* N_i near the SiO$_{2}$/Si$_{3}$N$_{4}$ interface, in amorphous SiO$_{2}$, 5.6 Å from interface 1, coordinated by 1 O and 1 Si in charge state 0 and by 1 O and 2 Si in charge state -1: HSE06 (remark: one site in one model; shallow levels aren't counted) stable charge with the Fermi level at the VBM of amorphous Si3N4 0.00 e, stable charge with the Fermi level at the CBM of amorphous Si3N4 -1 e